DFT results

crystal, case, method, remark, result
a free-standing (011) film of 8 cation layers cut from polar orthorhombic (Pca21) HfO2, "polar axis c, with 1 × (O replaced by 2 F) on each face per 37 Å² cell", r2SCAN+rVV10, not checked against measurements; it may have no barrier to the lower form; only metastable, CN_eff (cation layer 1 from the polarization's positive face) 5.7; CN_eff (cation layer 2 from the polarization's positive face) 6.9; CN_eff (cation layer 3 from the polarization's positive face) 6.3; CN_eff (cation layer 4 from the polarization's positive face) 6.5; CN_eff (cation layer 5 from the polarization's positive face) 6.3; CN_eff (cation layer 6 from the polarization's positive face) 6.4
"slab model of the monoclinic Hf0.5Zr0.5O2 (100) surface (P21/c, free-standing, 6 cation layers)", "Hf/Zr alternating plane by plane, after adsorption of 1 H2O per side per 27 Å² cell", r2SCAN+rVV10, not checked against measurements, "effective CN in cation plane 1, numbered from the surface inward and averaged over both faces 5.95; effective CN in cation plane 2, numbered from the surface inward and averaged over both faces 6.7; effective CN in cation plane 3, numbered from the surface inward and averaged over both faces 6.8"
"slab model of the tetragonal ZrO2 (100) surface (P42/nmc, free-standing, 3 cation layers)", "3.6 x 3.6 x 5.2 Å reference cell for hkl, uncovered surfaces", r2SCAN+rVV10, "not checked against measurements; the film left that phase as it relaxed, and what it became depends on the search", "effective coordination number in cation layer 1, counted from the surface with the higher vacuum level 4.5; effective coordination number in cation layer 2, counted from the surface with the higher vacuum level 5.1; effective coordination number in cation layer 3, counted from the surface with the higher vacuum level 4.4"